DFT results

1. RbBC8 (space group P-62m): r2SCAN+rVV10 formation energy per atom -0.10 eV per atom
2. Mg3AgSb3 (space group R-3m): r2SCAN+rVV10 formation energy per atom -0.30 eV per atom
3. Mg3Mn2O5 (space group R-3m): r2SCAN+U formation energy per atom -2.60 eV per atom
4. Fe2SbTe (space group P-6m2): DFT (r2SCAN) formation energy per atom 0.10 eV per atom
5. GaHfSbO6 (space group Pna2_1), no spin: r2SCAN+rVV10 formation energy per atom -2.51 eV per atom
6. TlAgS2 (space group P-1), no spin: DFT (r2SCAN) formation energy per atom -0.17 eV per atom
7. Ag2HfSiO5 (space group Pna2_1): r2SCAN+rVV10 formation energy per atom -2.33 eV per atom
8. BiSb2Se5 (space group C2/m): r2SCAN+rVV10 formation energy per atom -0.27 eV per atom
9. RuV2O5 (space group Pmn2_1): r2SCAN+U formation energy per atom -2.03 eV per atom
10. LaYFe2Si4 (space group Amm2): DFT (r2SCAN) formation energy per atom -0.58 eV per atom
11. CuBiSb2 (space group P4/nmm): r2SCAN+rVV10 formation energy per atom 0.13 eV per atom
12. Na2BeB2O5 (space group P21): DFT (r2SCAN) formation energy per atom -2.40 eV per atom